crystal	space group	system	functional	energy gap E_g from HSE06 with a mixing parameter of 10% [eV]
InV2O5	C2/c, monoclinic	share: 10	HSE06 with 10% exact exchange	0.00